First-principles data

Aurivillius-phase BaBi₂Nb₂O₉ by DD-r2SCANH with spin-orbit coupling -> E_g^dir − E_g (DD-r2SCANH) 0.32 eV
monoclinic ScB₃O₆ (space group C2, #5) by DD-r2SCANH -> E_g^dir − E_g (DD-r2SCANH) 0.34 eV
cubic Tl₃TaSe₄ (space group I4̄3m, #217) by DD-r2SCANH with spin-orbit coupling -> E_g^dir − E_g (DD-r2SCANH) 0.11 eV
BiAsO4 (space group I41/a) by DD-r2SCANH with spin-orbit coupling -> E_g^dir − E_g (DD-r2SCANH) 0.13 eV
cubic Mg₃SbN (space group Pm3̄m, #221) by DD-r2SCANH with spin-orbit coupling -> E_g^dir − E_g (DD-r2SCANH) 0.11 eV
monoclinic Ag₂HgSiSe₃S (space group Cm, #8) by DD-r2SCANH with spin-orbit coupling -> E_g^dir − E_g (DD-r2SCANH) 0.07 eV
smirnite (Bi₂O₂(TeO₃)) by DD-r2SCANH with spin-orbit coupling -> E_g^dir − E_g (DD-r2SCANH) 0.00 eV
zinc-blende CaTe by DD-r2SCANH with spin-orbit coupling -> E_g^dir − E_g (DD-r2SCANH) 0.14 eV
trigonal Cd₃O(OH)₄ (space group P3̄m1, #164) by DD-r2SCANH with spin-orbit coupling -> E_g^dir − E_g (DD-r2SCANH) 0.00 eV
hexagonal Ba₃(BO₃)P (space group P6₃/mmc, #194) by DD-r2SCANH with spin-orbit coupling -> E_g^dir − E_g (DD-r2SCANH) 0.22 eV
triclinic As₁₆S₁₇ (space group P1, #1) by DD-r2SCANH with spin-orbit coupling -> E_g^dir − E_g (DD-r2SCANH) 0.00 eV
hexagonal BaGa(BO₃)F₂ (space group P6₃/m, #176) by DD-r2SCANH with spin-orbit coupling -> E_g^dir − E_g (DD-r2SCANH) 0.39 eV
tetragonal CdBeSe₂ (space group I4̄2d, #122) by DD-r2SCANH with spin-orbit coupling -> E_g^dir − E_g (DD-r2SCANH) 0.00 eV
defect chalcopyrite CdAl₂Te₄ by DD-r2SCANH with spin-orbit coupling -> E_g^dir − E_g (DD-r2SCANH) 0.00 eV
fluorite CdF₂ (space group Fm3̄m, #225) by DD-r2SCANH with spin-orbit coupling -> E_g^dir − E_g (DD-r2SCANH) 0.55 eV
orthorhombic ZnSiN₂ (space group Pna2₁, #33) by DD-r2SCANH with spin-orbit coupling -> E_g^dir − E_g (DD-r2SCANH) 0.31 eV
MgZn2O3 (space group Cmc21) by DD-r2SCANH with spin-orbit coupling -> E_g^dir − E_g (DD-r2SCANH) 0.00 eV
rhombohedral CaZr(BO₃)₂ (space group R3̄, #148) by DD-r2SCANH with spin-orbit coupling -> E_g^dir − E_g (DD-r2SCANH) 0.00 eV
elpasolite K₂NaInF₆ by DD-r2SCANH with spin-orbit coupling -> E_g^dir − E_g (DD-r2SCANH) 0.00 eV
tetragonal Zn₂SiSe₄ (space group I4̄2m, #121) by DD-r2SCANH with spin-orbit coupling -> E_g^dir − E_g (DD-r2SCANH) 0.02 eV
M'-YTaO₄ by DD-r2SCANH with spin-orbit coupling -> E_g^dir − E_g (DD-r2SCANH) 0.42 eV
InAsO3 (space group Pnma) by DD-r2SCANH with spin-orbit coupling -> E_g^dir − E_g (DD-r2SCANH) 0.14 eV
rhombohedral Th₃N₄ (space group R3̄m, #166) by DD-r2SCANH with spin-orbit coupling -> E_g^dir − E_g (DD-r2SCANH) 0.43 eV
CuAlTe2 (space group I-42d) by DD-r2SCANH with spin-orbit coupling -> E_g^dir − E_g (DD-r2SCANH) 0.02 eV